Simulation summary

## reaction Ir(C2H4)2Cp(g) + 5/2 CH3CH(CH3)OH(g) → Ir(s) + 5/2 CH3C(CH3)O(g) + 9/2 C2H4(g)
CCSD(T) with measured sublimation enthalpies results
reaction enthalpy at 298 K: 1.75 eV

## reaction Ru(C6H6)(tmm)(g) + H2(g) → Ru(s) + C6H6(g) + 2 C2H4(g), tmm: trimethylenemethane
ωB97M-V with measured sublimation enthalpies results
remark: this method missed its lab check
reaction enthalpy at 298 K: -1.64 eV

## MoF$_{6}$(g) + 3 CH$_{3}$CH(CH$_{3}$)OH(g) → Mo(s) + 3 CH$_{3}$C(CH$_{3}$)O(g) + 6 HF(g)
ωB97M-V with measured sublimation enthalpies results
remark: this method missed its lab check
reaction enthalpy at 298 K: 1.23 eV

## the reaction IrH(PF3)4(g) + 5 AlH3(N(CH3)3)(g) → IrAl(s) + 4 AlF3(g) + 5 N(CH3)3(g) + 2 H2(g) + 4 PH3(g)
ωB97M(2) with measured sublimation enthalpies and rev-vdW-DF2's formation energy of the solid results
remark: the same calculation in ωB97M-V missed its lab check
reaction enthalpy at 298 K: -7.56 eV

## reaction Ni(PF3)4(g) + SiH3N(CH3)2(g) → NiSi(s) + 4 PF3(g) + CH3NCH2(g) + 2 H2(g)
ωB97M-V with measured sublimation enthalpies and rev-vdW-DF2's formation energy of the solid results
remark: this method missed its lab check
reaction enthalpy at 298 K: 1.27 eV

## reaction 1/2 [Cu(iPr-amd)]2(g) + 3 AlH3(N(CH3)3)(g) → CuAl2(s) + AlH2(iPr-amd)(g) + 3 N(CH3)3(g) + 7/2 H2(g), iPr-amd: N,N'-diisopropylacetamidinate
ωB97M(2) with measured sublimation enthalpies and rev-vdW-DF2's formation energy of the solid results
remark: the same calculation in ωB97M-V missed its lab check
reaction enthalpy at 298 K: -0.86 eV

## reaction Ru(acac)2(CO)2(g) + SiCl4(g) + 9 H2(g) → RuSi(s) + 5 C2H4(g) + 2 CO(g) + 4 HCl(g) + 4 H2O(g), acac: acetylacetonate
ωB97M(2) with measured sublimation enthalpies and rev-vdW-DF2's formation energy of the solid results
remark: the same calculation in ωB97M-V missed its lab check
reaction enthalpy at 298 K: 3.98 eV

## reaction Ta((CH3)3CN)(N(CH3)2)3(g) + 6 Al(C2H5)3(g) → Al3Ta(s) + 3 Al(N(CH3)2)(C2H5)2(g) + (CH3)3CNH2(g) + 12 C2H4(g) + 5 H2(g)
ωB97M-V with measured sublimation enthalpies and rev-vdW-DF2's formation energy of the solid results
remark: this method missed its lab check
reaction enthalpy at 298 K: 7.86 eV

## reaction ScCp2Cl(g) + 4 Al(C2H5)3(g) → Al3Sc(s) + AlCl(g) + 2 CpH(g) + 12 C2H4(g) + 5 H2(g)
ωB97M-V with measured sublimation enthalpies and rev-vdW-DF2's formation energy of the solid results
remark: this method missed its lab check
reaction enthalpy at 298 K: 12.94 eV

## reaction Rh(hfac)(CO)2(g) + 1/2 Si2H6(g) → Rh(s) + SiH3OC(CF3)(CHC(CF3)(O))(g) + 2 CO(g), hfac: hexafluoroacetylacetonate
ωB97M-V with measured sublimation enthalpies results
remark: this method missed its lab check
reaction enthalpy at 298 K: -0.39 eV

## the reaction 3 Mo(C6H6)2(g) + 6 SiH2Cl2(g) → Mo3Si(s) + 6 C6H6(g) + SiCl4(g) + 4 SiCl2(g) + 6 H2(g)
ωB97M-V with measured sublimation enthalpies and rev-vdW-DF2's formation energy of the solid results
remark: this method missed its lab check
reaction enthalpy at 298 K: -2.07 eV

## reaction Co(acac)3(g) + 1/2 H2(g) + 2 SiH4(g) → CoSi2(s) + 2 CH2CO(g) + 5 C2H4(g) + CO(g) + 3 H2O(g), acac: acetylacetonate
ωB97M(2) with measured sublimation enthalpies and rev-vdW-DF2's formation energy of the solid results
remark: the same calculation in ωB97M-V missed its lab check
reaction enthalpy at 298 K: 4.07 eV

## the reaction 5/2 [Al(N(CH3)2)3]2(g) + TaCl5(g) → Ta(s) + 5 Al(N(CH3)2)2Cl(g) + 5 CH3NCH2(g) + 5/2 H2(g)
ωB97M(2) with measured sublimation enthalpies results
remark: the same calculation in ωB97M-V missed its lab check
reaction enthalpy at 298 K: 9.90 eV

## reaction 2 Co(tmeda)Cl2(g) + SiHCl3(g) + 3 H2(g) → Co2Si(s) + 2 tmeda(g) + 7 HCl(g), tmeda: tetramethylethylenediamine
ωB97M(2) with measured sublimation enthalpies and rev-vdW-DF2's formation energy of the solid results
remark: the same calculation in ωB97M-V missed its lab check
reaction enthalpy at 298 K: 3.95 eV

## the reaction TiCpCl3(g) + 4 Al(CH3)3(g) + 13/2 H2(g) → Al3Ti(s) + AlCl3(g) + CpH(g) + 12 CH4(g)
ωB97M(2) with measured sublimation enthalpies and rev-vdW-DF2's formation energy of the solid results
remark: the same calculation in ωB97M-V missed its lab check
reaction enthalpy at 298 K: -7.14 eV

## reaction Ni(CH2CHCH2)Cp(g) + 1.089 AlH(CH3)2(g) → NiAl(s) + 0.08929 AlCp(g) + 1.946 CpH(g) + 11/4 H2(g)
ωB97M-V with measured sublimation enthalpies and rev-vdW-DF2's formation energy of the solid results
remark: this method missed its lab check
reaction enthalpy at 298 K: -1.41 eV